Computed values

| compound | system | method | remark | formation energy per atom relative to the bulk metal [eV] | energy released per atom on forming the adsorbed cluster from free gas-phase atoms (positive if exothermic) [eV] |
|---|---|---|---|---|---|
| Rh_6 cluster on the hydroxylated (1̄11) surface of monoclinic HfO₂ with 2.3 nm⁻² terminal OH and 2.3 nm⁻² bridging OH | lowest form found, unreacted with the surface | DFT (PBEsol) | the same calculation in r2SCAN+rVV10 missed its lab check; a cluster reacted with the surface in this method | 2.18 | 4.50 |